DFT results

Nb3Si2 (space group P4/mbm), tin-on-niobium substitution (SnNb) (4-fold site), 1 in 18; DFT-LDA; substitution energy 1.7 eV